Simulation summary

Formula & Symmetry & System & Functional & Remark & Result \\
\hline
gaseous Al(O)Me & - & name: methyloxoaluminium & r2SCAN-D4//ωB97X-D3(BJ) & not checked against measurements & vertical ionization potential 9.51 eV; adiabatic IE 9.22 eV; vertical EA 0.39 eV; EA (adiabatic) 0.97 eV; vertical detachment energy (VDE) of the anion 1.55 eV \\
monoclinic ZrO2(-111), hydroxylated (4.5 bridging OH per nm²) & - & reaction Ru(tmm)(CO)3 → Ru(tmm)(CO)2* + CO (Ru(tmm)(CO)3 = tricarbonyl(trimethylenemethane)ruthenium) at a full inhibitor layer of (dimethylamino)trimethylsilane (bound by SiMe3(NMe2) + H* → SiC3H9* + C2H7N; 3.0 per nm²), 1.33 nm² surface unit cell & HSE06-D3(BJ)//r2SCAN+rVV10 & not checked against measurements; from a constrained structure, not a true saddle & TS energy relative to separated reactants 3.45 eV; activation energy from the adsorbed state 3.95 eV; ΔETS = ETS(with inhibitor) − ETS(without inhibitor), best site on each surface 2.74 eV \\
MoC & P-6m2 & ruthenium diffusing by the vacancy mechanism, on the C sublattice, in a pair with one C vacancy & HSE06 on r2SCAN geometries & not checked against measurements; an upper bound; a hybrid on so coarse a k-mesh is unreliable in a metal; activation energies built on it missed their lab check & in-plane migration barrier, (001) plane 3.11 eV \\
Ru (0001), bare & - & reaction AlMe2(OiPr) → AlMe(OiPr)* + Me* (AlMe2(OiPr) = isopropoxodimethylaluminium) at a full inhibitor layer of (dimethylamino)trimethylsilane (bound by SiMe3(NMe2) → SiC5H14N* + ½ H2; 1.9 per nm²), 1.57 nm² supercell, gas pressure 10 Pa & transition-state theory on rev-vdW-DF2//r2SCAN+rVV10 & not checked against measurements; from a constrained structure, not a true saddle; the inhibitors move aside, over an unknown barrier; the top may be a constrained point on the way into the layer; with estimated vibrations & Arrhenius activation energy Ea with the adsorbed state as initial state, T = 250 °C 1.19 eV; log10 of the first-order rate constant for reaction of the adsorbed species, in s⁻¹, at 250 °C 1.6; common logarithm of the rate coefficient for the reverse process (per second) at 250 °C -0.7; log10 of the forward rate per site in s⁻¹ at 250 °C, ignoring the reverse reaction -5.7 \\
hydroxylated α-Al2O3(0001) surface with 15.3 bridging OH groups per nm² & - & band of the antisymmetric Mo-F stretch of F bonded to Mo (mixed with the bend of OH bonded to two Al; the higher in wavenumber of 2 such; one mode per cell) at the reacting site after the step O-H* + MoF6 → O-MoF5* + HF, 1.4 nm² supercell & GGA-PBEsol & such values missed their lab check in r2SCAN+rVV10; the product may have lower forms; less sure, as it couples to atoms that were held & harmonic frequency ω 607 cm⁻¹ \\
amorphous Si3N4 surface with 4.3 NH2 nm⁻² and 4.3 NH nm⁻² & - & reaction [C2H3O2]* + MoO2(acac)2 → acac* + [C2H3O2]MoO2(acac) (MoO2(acac)2 = bis(acetylacetonato)dioxomolybdenum) at a full inhibitor layer of acetic acid (bound by AcOH + NH2* → C2H3O2* + NH3; 4.3 per nm²), 1.16 nm² surface unit cell & rev-vdW-DF2//r2SCAN+rVV10 & not checked against measurements; a higher saddle may lie on the way; from a constrained structure, not a true saddle; its edge-sharing tetrahedra may be unusually reactive; one patch of a glass that a learned potential made; the slab has a lower form & TS energy relative to separated reactants 2.15 eV; activation energy from the adsorbed state 3.02 eV \\
4H-SiC & - & point defect Cl_C, C_h site, net magnetic moment 1 μB when the charge is 0 and 0 μB when it is -1 & HISS & such barriers missed their lab check, and real ones can be far lower & classical electron trapping barrier from configuration-coordinate potential energy curves, defect charge 0 before capture 0.00 eV; Eb (Marcus), electron capture, q = 0 0.01 eV \\
fifth intermediate in the aqueous cleavage of the Si-O bond of Si(NH2)2(OH)-OSiH3 (a cluster model of silicon oxynitride) by acid hydrolysis with H3O⁺ & - & 3 further explicit waters, etchant at 1 mol/L, associative path; at this point: adduct & B3LYP-D4/C-PCM & - & r(Si–O_leaving) 1.911 angstrom \\